Computed values

According to PBEsol on r2SCAN geometries, an In_Al center in TiAl3 (space group #139) (the lowest of the inequivalent sites) (remark: not checked against measurements) has a solution energy (against bulk In and bulk Al) of 0.65 eV. According to r2SCAN meta-GGA, a single Al atom inserted into an amorphous SiN:H network with 20 at.% H (charge 0, mean over cells' lowest sites) (remark: not checked against measurements; the glass is a bond-switching model; an electronic state is unsure; charge or spin leaves the guest in some cells; the guest binds to a flaw of the glass in some cells) has a solution energy (against bulk Al) of 0.15 eV and a solution energy (against a free Al atom) of -3.44 eV. At the HSE06 on r2SCAN geometries level, a single Al impurity atom in densified SiO2 glass (charge +3, Fermi level at mid-gap, mean over cells' lowest sites) (remark: not checked against measurements; the glass is a bond-switching model) shows a solution energy (against a free Al atom) of -0.96 eV. According to PBEsol on r2SCAN geometries, zinc interstitial in amorphous AlN (charge +1, Fermi level at mid-gap, mean over cells' lowest sites) (remark: not checked against measurements; a learned potential made the glass) has a solution energy (against bulk Zn) of 1.46 eV and a solution energy (against a free Zn atom) of -0.12 eV. According to r2SCAN meta-GGA, an Ir_Sc center in Al3Sc (space group #221) (remark: not checked against measurements) has a solution energy (against bulk Ir and bulk Sc) of 1.38 eV. At the PBE0-D3(BJ) on r2SCAN+rVV10 geometries level, one Xe atom in hydrogenated amorphous silicon carbonitride (a-SiCN:H, 21 at.% H, Si46N32C26H28 cell) (at one cell's lowest site, centred 2.22 Å from the nearest atom of the undisturbed glass, closest contact Xe to H 2.30 Å) (remark: not checked against measurements; the glass is a bond-switching model) shows a solution energy (from the free gas, negative if bound) of 0.64 eV. According to r2SCAN meta-GGA, F at a vacancy trap on the N sublattice of TiAlN2 (space group #141) (F next to 3 Al and 3 Ti, including the vacancy's formation, F taken from F2 gas, removed N referred to the pure element) (remark: not checked against measurements) has a solution energy (without zero-point energy) of 0.18 eV and a solution energy (with zero-point energy) of 0.21 eV. At the r2SCAN+rVV10 on r2SCAN geometries level, an extra Cu atom in organosilicate glass (SiCOH) with one methyl group to each Si (charge +2, Fermi level at mid-gap, mean over cells' lowest sites) (remark: not checked against measurements; the glass is a bond-switching model) shows a solution energy (against bulk Cu) of 5.57 eV and a solution energy (against a free Cu atom) of 1.44 eV. At the optB86b-vdW on r2SCAN geometries level, a Ni_Mo center in MoN (space group #62) (rich limits set by the pure elements or spontaneous vacancies, ignoring other compounds) (remark: not checked against measurements; the perfect host can distort, which makes this less sure) shows a solution energy (Mo-rich, Ni from bulk Ni) of 1.90 eV and a solution energy (N-rich, Ni from bulk Ni) of 0.82 eV. At the PBEsol on r2SCAN geometries level, a Li_Ti center in TiSi2 (space group #70) (remark: not checked against measurements) shows a solution energy (against bulk Li and bulk Ti) of 2.77 eV. According to PBE0-D3(BJ) on r2SCAN+rVV10 geometries, one Ne atom in Si4O5N2 glass (at one cell's lowest site, centred 2.74 Å from the nearest atom of the undisturbed glass, closest contact Ne to O 2.77 Å) (remark: not checked against measurements; a learned potential made the glass) has a solution energy (from the free gas, negative if bound) of -0.05 eV. At the PBEsol on r2SCAN geometries level, an interstitial Cu in 42% H a-SiC:H (charge +1, Fermi level at mid-gap, mean over cells' lowest sites) (remark: not checked against measurements; the glass is a bond-switching model) shows a solution energy (against bulk Cu) of 2.09 eV and a solution energy (against a free Cu atom) of -1.99 eV. According to PBEsol on r2SCAN geometries, an extra Li atom in amorphous Al3O3N (charge +1, Fermi level at mid-gap, mean over cells' lowest sites) (remark: not checked against measurements; a learned potential made the glass) has a solution energy (against bulk Li) of -1.82 eV and a solution energy (against a free Li atom) of -3.50 eV. At the RPBE on r2SCAN geometries level, a Cu_C center in WC (space group #187) (rich limits set by the pure elements or spontaneous vacancies, ignoring other compounds) (remark: not checked against measurements) shows a solution energy (W-rich, Cu from bulk Cu) of 5.93 eV and a solution energy (C-rich, Cu from bulk Cu) of 6.33 eV. At the RPBE on r2SCAN geometries level, Ga on Cu's site in CuAl2 (space group I4/mcm) (remark: not checked against measurements) shows a solution energy (against bulk Ga and bulk Cu) of 0.68 eV. According to RPBE on r2SCAN geometries, a Ni_Si center in MoSi2 (space group #139) (rich limits set by the pure elements or spontaneous vacancies, ignoring other compounds) (remark: not checked against measurements; may not be converged with the cell's size) has a solution energy (Mo-rich, Ni from bulk Ni) of 0.73 eV and a solution energy (Si-rich, Ni from bulk Ni) of 1.42 eV. At the optB86b-vdW on r2SCAN geometries level, an Al_Ta center in TaB2 (space group #191) (remark: not checked against measurements) shows a solution energy (against bulk Al and bulk Ta) of 2.05 eV. According to optB86b-vdW on r2SCAN geometries, Pt on C's site in TaC (space group Fm-3m) (rich limits set by the pure elements or spontaneous vacancies, ignoring other compounds) (remark: not checked against measurements) has a solution energy (Ta-rich, Pt from bulk Pt) of 3.48 eV and a solution energy (C-rich, Pt from bulk Pt) of 4.08 eV. According to HSE06 on r2SCAN geometries, ruthenium interstitial in amorphous HfSiO4 (charge -1, Fermi level at mid-gap, mean over cells' lowest sites) (remark: not checked against measurements; a learned potential made the glass) has a solution energy (against a free Ru atom) of -0.73 eV. At the HSE06 on r2SCAN geometries level, an extra Ca atom in hydrogenated amorphous silicon carbide (SiC:H) with 42% H (charge +2, Fermi level at mid-gap, mean over cells' lowest sites) (remark: not checked against measurements; the glass is a bond-switching model) shows a solution energy (against a free Ca atom) of -0.75 eV. According to PBE0-D3(BJ) on r2SCAN+rVV10 geometries, one He atom in sp²-bonded a-BN (at one cell's lowest site, centred 3.08 Å from the nearest atom of the undisturbed glass, closest contact He to B 3.08 Å) (remark: not checked against measurements; the glass is a bond-switching model) has a solution energy (from the free gas, negative if bound) of -0.06 eV. According to DD-PBE0 on r2SCAN geometries, Ru dissolved interstitially in a-SiCN:H with 21% H (charge +3, Fermi level at mid-gap, mean over cells' lowest sites) (remark: not checked against measurements; the glass is a bond-switching model; the guest binds to a flaw of the glass in some cells; the glass settled further in some cells) has a solution energy (against a free Ru atom) of -0.60 eV. According to DD-PBE0 on r2SCAN geometries, aluminum interstitial in amorphous In2O3 (charge +3, Fermi level at mid-gap, mean over cells' lowest sites) (remark: not checked against measurements; a learned potential made the glass) has a solution energy (against a free Al atom) of -11.60 eV. At the RPBE on rescaled r2SCAN geometries level, interstitial O in Pd2Si (space group P-62m) (most stable site, O taken from O2 gas) (remark: not checked against measurements) shows a solution energy (without zero-point energy) of -0.13 eV and a solution energy (with zero-point energy from r2SCAN) of -0.12 eV.